[r2SCAN+D3(BJ)] Si4SOSe6 [Cm]: hole mass (harmonic mean over directions) = 2.047 m_e
[MS-B86bl] RhCoAl2 [Fm-3m], neutral Rh-on-Al antisite, 32-atom cell: density of states within about 0.4 eV of the Fermi level = 0.446 states/eV per atom
[PBEsol] Mg2BaP2 [I4/mmm], neutral barium vacancy, 45-atom supercell, elemental reference states: formation energy = 4.56 eV
[r2SCAN+SOC] MgLaSc2Pd4 [R-3m], Ti substituting for Sc, 1 in 8: density of states within about 0.4 eV of the Fermi level = 0.634 states/eV per atom
[LDA] TiMnS4 [P2/m], As substituting for S (next to 1 Mn and 2 Ti), 1 in 24: density of states within about 0.4 eV of the Fermi level = 0.412 states/eV per atom, spin polarisation near the Fermi level = -23.70 %, net spin moment of the cell = 15.92 μB, largest spin moment on one atom = 2.626 μB
[PBEsol] Zr4NiGe [I422]: formation energy = -0.54 eV per atom
[HSE06] Co3Mn (0001) surface [R-3m], 9.9 Å thick (remark: doubtful: the result may owe much to the strain of another method's geometry): magnetic moment = 2.32 μB per atom
[r2SCAN] Hf4RuZn3 [P4/mmm], (110) surface, 9.2 Å film: calculated band gap = 0.00 eV
[rev-vdW-DF2] Sc3Sb2Te [P63/mmc]: density of states within about 0.4 eV of the Fermi level = 0.434 states/eV per atom
[HSE06] CuIrLa2Mg4 [Amm2], neutral magnesium vacancy (next to 2 Cu, 1 Ir, 5 La and 4 Mg), 24-atom supercell, elemental reference states (remark: doubtful: it includes the strain energy of another functional's geometry): formation energy = 1.59 eV
[LDA] LaNbPO [P4/nmm]: density of states within about 0.2 eV of the Fermi level = 0.484 states/eV per atom
[mBEEF] Al4VO7 [Cmcm], tantalum replacing vanadium, 1-in-4 replacement (remark: doubtful: the run may have ended in a false, metastable or unconverged electronic or spin state): calculated widest gap near the Fermi level = 0.579 eV, calculated gap between filled and empty levels = 0.579 eV
[HSEsol] AlRu4Ti5 (1 1 0) surface [P4/mmm], 6.5 Å thick: density of states within about 0.2 eV of the Fermi level = 0.546 states/eV per atom
[r2SCAN] Nb2TaHfS8 [C2/m] (remark: doubtful: it includes the strain energy of another functional's geometry): formation energy = -1.34 eV per atom
[r2SCAN+rVV10] AgPd3 [Cmmm]: density of states within about 0.4 eV of the Fermi level = 1.029 states/eV per atom
[r2SCAN] Hf3N (11-20) surface [P6322], 5.5 Å thick: work function = 3.44 eV
[HSE06] Ag2K (10-10) surface [P63/mmc], 14.9 Å thick (remark: doubtful: it includes the strain energy of another functional's geometry): surface energy = 0.24 J/m²
[r2SCAN] rutile-type IrO2, sodium replacing iridium, 1-in-8 replacement: substitution energy = 0.22 eV
[r2SCAN] AuRuNb (1 0 0) surface [Cmcm], 7.6 Å thick: mean distance to the nearest neighbour = 2.614 Å, distance between the film's outermost nuclei = 6.260 Å, shortest distance between two atoms = 2.448 Å
[HSE12s] Mg2YAg [F-43m], neutral Ag vacancy, 32-atom cell: density of states within about 0.4 eV of the Fermi level = 0.509 states/eV per atom
[HSE06] NiCo5Ir (1 0 0) surface [I4mm], 3.8 Å thick: magnetic moment = 1.60 μB per atom
[r2SCAN+SOC] MgY3Pd2CuAl2 [Amm2], neutral Y vacancy (site 2 of 2), 36-atom cell: density of states within about 0.4 eV of the Fermi level = 0.591 states/eV per atom
[r2SCAN] L12 TiCo3 [Pm-3m], Pb substituting for Ti, 1 in 8 (remark: doubtful): density of states within about 0.4 eV of the Fermi level = 0.829 states/eV per atom, spin polarisation near the Fermi level = -75.99 %, net spin moment of the cell = 23.17 μB, largest spin moment on one atom = 1.344 μB
[LDA] Rh4MgSe8 (0 0 1) surface [F-43m], 5.2 Å thick (remark: doubtful: it includes the strain energy of another functional's geometry): surface energy = 0.50 J/m²